DFT results

- Al3 Ni2 in P3̄m1, #164, I diffusing interstitially, I on the Al site with that Al atom displaced, slowest direction, in the (001) plane: r²SCAN+rVV10 + harmonic transition-state theory on rescaled r²SCAN geometries and vibrations (remark: not checked against measurements; the lowest interstitial has a host atom off its site, which may take a high barrier to reach; in the undisturbed crystal it would dissolve less, bind to vacancies much more strongly and perhaps move faster; one saddle of the network is mostly a move of host atoms, with an assumed prefactor; most of the impurity would be trapped at vacancies, so a measured diffusivity would be lower; reaching this path from the most stable site may cost more) common logarithm of the diffusion constant in m² s⁻¹ at 100 °C -28.3, common logarithm of the diffusion constant in m² s⁻¹ at 400 °C -18.8, common logarithm of the diffusion constant in m² s⁻¹ at 800 °C -14.5, Arrhenius activation energy E_a of diffusion at 400 °C 1.57 eV, common logarithm of the diffusion frequency factor D₀ in m²/s at 400 °C -7.1
- one sulfur atom introduced into the amorphous WSi₂ structure, averaged over cells, tunneling neglected: RPBE + harmonic transition-state theory on rescaled r²SCAN geometries and vibrations (remark: not checked against measurements; a most stable site has a host atom moved to another place, and a lower one may have been missed; for H in metallic glasses such barriers are mostly above the measured ones; a learned potential made the glass; may be off by several orders of magnitude) decadic logarithm of the 25 °C diffusion constant in m²/s -59.0, decadic logarithm of the 100 °C diffusion constant in m²/s -48.5, decadic logarithm of the 400 °C diffusion constant in m²/s -29.9
- Ni1 Si1 in Pnma, #62, P diffusing interstitially, resting configuration: P substituting for Si, displaced Si atom pushed off its site, minimum-diffusivity direction [001]: PBEsol + harmonic transition-state theory on rescaled r²SCAN geometries and vibrations (remark: not checked against measurements; the lowest interstitial has a host atom off its site, which may take a high barrier to reach; in the undisturbed crystal it would dissolve less, bind to vacancies much more strongly and perhaps move faster; one saddle of the network is mostly a move of host atoms, with an assumed prefactor; most of the impurity would be trapped at vacancies, so a measured diffusivity would be lower; reaching this path from the most stable site may cost more) common logarithm of the diffusion constant in m² s⁻¹ at 100 °C -30.5, common logarithm of the diffusion constant in m² s⁻¹ at 400 °C -19.9, common logarithm of the diffusion constant in m² s⁻¹ at 800 °C -15.1, Arrhenius activation energy E_a of diffusion at 400 °C 1.75 eV, common logarithm of the diffusion frequency factor D₀ in m²/s at 400 °C -6.8
- Ir1 Si1 in Pnma, #62, S diffusing interstitially, S displaces a lattice Si atom and takes its site en route, slowest direction [010]: PBEsol + harmonic transition-state theory on rescaled r²SCAN geometries and vibrations (remark: not checked against measurements; one saddle of the network is mostly a move of host atoms, with an assumed prefactor; most of the impurity would be trapped at vacancies, so a measured diffusivity would be lower) common logarithm of the diffusion constant in m² s⁻¹ at 100 °C -28.8, common logarithm of the diffusion constant in m² s⁻¹ at 400 °C -18.7, common logarithm of the diffusion constant in m² s⁻¹ at 800 °C -14.2, Arrhenius activation energy E_a of diffusion at 400 °C 1.67 eV, common logarithm of the diffusion frequency factor D₀ in m²/s at 400 °C -6.3
- B2 Ti1 in P6/mmm, #191, Cl diffusing interstitially, fast-diffusion direction, parallel to the (001) plane: r²SCAN + harmonic transition-state theory (remark: not checked against measurements; the barrier for three-dimensional diffusion is at rougher settings; one hop wasn't confirmed by a DFT saddle, so a barrier may be higher; most of the impurity would be trapped at vacancies, so a measured diffusivity would be lower) common logarithm of the diffusion constant in m² s⁻¹ at 100 °C -21.9, common logarithm of the diffusion constant in m² s⁻¹ at 400 °C -15.0, common logarithm of the diffusion constant in m² s⁻¹ at 800 °C -11.8, Arrhenius activation energy E_a of diffusion at 400 °C 1.15 eV, common logarithm of the diffusion frequency factor D₀ in m²/s at 400 °C -6.4
- B2 Nb1 in P6/mmm, #191, O diffusing interstitially, fast-diffusion direction, parallel to the (001) plane: r²SCAN+rVV10 + harmonic transition-state theory on rescaled r²SCAN geometries and vibrations (remark: not checked against measurements; the real crystal is probably full of vacancies, unlike this ideal one; most of the impurity would be trapped at vacancies, so a measured diffusivity would be lower) common logarithm of the diffusion constant in m² s⁻¹ at 100 °C -19.5, common logarithm of the diffusion constant in m² s⁻¹ at 400 °C -13.9, common logarithm of the diffusion constant in m² s⁻¹ at 800 °C -11.2, Arrhenius activation energy E_a of diffusion at 400 °C 0.93 eV, common logarithm of the diffusion frequency factor D₀ in m²/s at 400 °C -6.9
- Si1 Ti1 in Pnma, #62, He diffusing interstitially, fastest direction: [010]: r²SCAN+rVV10 + harmonic transition-state theory on rescaled r²SCAN geometries and vibrations (remark: not checked against measurements) common logarithm of the diffusion constant in m² s⁻¹ at 100 °C -11.9, common logarithm of the diffusion constant in m² s⁻¹ at 400 °C -9.7, common logarithm of the diffusion constant in m² s⁻¹ at 800 °C -8.7, Arrhenius activation energy E_a of diffusion at 400 °C 0.36 eV, common logarithm of the diffusion frequency factor D₀ in m²/s at 400 °C -7.0
- Ti2N in P42/mnm, He migration by the interstitial mechanism, in the fastest direction, along [001]: r²SCAN + harmonic transition-state theory (remark: not checked against measurements; in at least one functional the barrier is too small to resolve; rough, as the barrier is comparable to kT) common logarithm of the diffusion constant in m² s⁻¹ at 100 °C -7.5, common logarithm of the diffusion constant in m² s⁻¹ at 400 °C -7.4, common logarithm of the diffusion constant in m² s⁻¹ at 800 °C -7.3, Arrhenius activation energy E_a of diffusion at 400 °C 0.02 eV, common logarithm of the diffusion frequency factor D₀ in m²/s at 400 °C -7.2